First-principles data

When CoSi64 (R-3m) is calculated with r2SCAN, the Co–Si nearest-neighbor distance is 2.32 Å and the smallest silicon–silicon separation d_min is 2.33 Å.
We ran r2SCAN on Al2InAg8 (P-1) and found that its heat of formation is -0.01 eV/atom.
When GdRbTe2 (R-3m) is calculated with r2SCAN+rVV10, the Gd–Te nearest-neighbor distance is 3.13 Å and the Rb–Te nearest-neighbor distance is 3.62 Å.
When the 119Sn Mössbauer spectrum of RbIn2SnBr5 (Cmc21) is calculated with r2SCAN+rVV10, the isomeric shift of Sn referred to CaSnO3 or SnO2 is 4.20 mm/s, the Sn quadrupole splitting is -0.16 mm/s, the Vzz(Sn) is 1.68 ×10²¹ V/m² and the EFG asymmetry parameter η at the Sn site is 0.92.
We ran r2SCAN on In3Sc2La (P4/mmm) and found that its bandwidth of hyperbolic dispersion is 0.00 eV and its mean imaginary dielectric constant ε₂ due to interband transitions at wavelengths of 800 to 2500 nm is 43.
We ran r2SCAN on U3MgCs2O12 (R-3m) and found that its unsigned quadrupole coupling constant (QCC) of Mg is 2.35 MHz and its Mg NQR frequency ν_NQR (highest line) is 0.705 MHz.
We ran r2SCAN on CoTa2Si2 (C2/m) and found that its Ta 5d orbital occupancy per atom is 4.2, its mean energy of the filled tantalum 5d states measured from the Fermi level is -2.96 eV, its Co 3d orbital occupancy per atom is 8.0, its mean energy of the filled cobalt 3d states measured from the Fermi level is -2.40 eV, its Si 3p orbital occupancy per atom is 2.9 and its mean energy of the filled silicon 3p states measured from the Fermi level is -4.58 eV.
We ran r2SCAN on Ga3RhRu2Sc3 (P-62m) and found that its plasma energy ħω_p is 3.19 eV, its Fermi-surface rms average of vF is 3.35 ×10⁵ m/s, its ρλ is 18.2 ×10⁻¹⁶ Ω m², its lowest free-carrier plasma energy is 3.17 eV, its Drude plasma energy (maximum over directions) is 3.25 eV and its best-axis ρλ is 15.2 ×10⁻¹⁶ Ω m².
We ran r2SCAN+rVV10 shifted to the HSE06 gap on C6H6CuN2O4 (C2/c) and found that its refractive index at 589 nm at 27° to the c axis is 1.63, its n (E ∥ b, λ = 589 nm) is 1.76 and its refractive index at 589 nm for light polarized at 62° to a is 1.77.
We ran r2SCAN+rVV10 on AuGaTe3 (P-1) and found that its ⟨V_Bader⟩(Au) is 25.0 Å3, its ⟨V_Bader⟩(Ga) is 17.7 Å3 and its ⟨V_Bader⟩(Te) is 35.8 Å3.
We ran r2SCAN+rVV10 on Sr2Ge2Bi (Cmmm) and found that its elastic shear modulus is 18.0 GPa, its Young's modulus E is 47.6 GPa, its Poisson's ratio (μ) is 0.33, its crystal density is 6.17 g/cc, its inverse volume compressibility is 45.2 GPa and its universal anisotropic index is 2.5.
When C6H6CrN4S2 (P212121) is calculated with r2SCAN+rVV10, the H 1s orbital occupancy per atom is 0.6, the mean energy of the filled hydrogen 1s states measured from the valence band edge is -7.81 eV, the S 3p orbital occupancy per atom is 4.3 and the mean energy of the filled sulfur 3p states measured from the valence band edge is -3.63 eV.
We ran r2SCAN on PtAg2Zn6 (C2/c) and found that its plasma energy ħω_p is 6.87 eV, its Fermi-surface rms average of vF is 10.7 ×10⁵ m/s, its ρλ is 11.6 ×10⁻¹⁶ Ω m², its lowest free-carrier plasma energy is 6.50 eV, its Drude plasma energy (maximum over directions) is 7.06 eV and its best-axis ρλ is 11.0 ×10⁻¹⁶ Ω m².
When Zn2RhSr (R-3m) is calculated with r2SCAN, the Rh 4d orbital occupancy per atom is 9.0, the mean energy of the filled rhodium 4d states measured from the Fermi level is -1.96 eV, the Zn 3d orbital occupancy per atom is 10 and the mean energy of the filled zinc 3d states measured from the Fermi level is -7.32 eV.
We ran r2SCAN on PaInNiS3 (Cmcm) and found that its average volume per atom is 22.7 A^3/atom.
When V2La5O12 (C2) is calculated with r2SCAN+U, the band-gap shift per unit pressure is -9.1 meV/GPa, the theoretical band gap volume deformation potential is 1.16 eV, the theoretical logarithmic volume derivative of the minimum direct bandgap is -0.33 eV, the logarithmic volume derivative of the magnetic moment is 0.04 and the inverse volume compressibility is 127 GPa.
When MgCuP2O7 (P21/c) is calculated with r2SCAN, the magnetic moment is 0.00 Bohr magnetons per atom.
When SnBa2Te4 (P21/m) is calculated with r2SCAN+rVV10, the ⟨V_Bader⟩(Ba) is 29.7 Å3, the ⟨V_Bader⟩(Sn) is 24.0 Å3 and the ⟨V_Bader⟩(Te) is 48.3 Å3.
When Sn6Fe6Zr (P6/mmm) is calculated with r2SCAN, the σ_abs/V for a small spherical nanoparticle in water at λ = 400–700 nm is 11 μm²/μm³ and the σ_abs/V for a small spherical nanoparticle in water at λ = 700–1350 nm is 4.0 μm²/μm³.
When MgNiSi2 (Cmcm) is calculated with r2SCAN, the Im ε_inter at ħω = 3 eV is 19 and the Im ε_inter at ħω = 5 eV is 11.
When Al6ZnAu2 (Immm) is calculated with r2SCAN, the heat of formation is -0.32 eV/atom.
We ran r2SCAN on U3LiNa3S8 (R-3m) and found that its magnitude of ms(U) with SOC is 1.78 μB and its total spin moment M_spin with spin–orbit coupling (SOC) is 5.67 μB per formula unit.
We ran r2SCAN on Pd4IrMg5 (P4/mmm) and found that its Ir 5d partial density of states at the Fermi level per eV per Ir atom is 0.24 and its Pd 4d partial density of states at the Fermi level per eV per Pd atom is 0.14.
We ran HSE06 on Sc3YTe2 (C2/m) and found that its max. abs. magnetic moment per Sc atom (within atomic spheres) is 0.32 μB.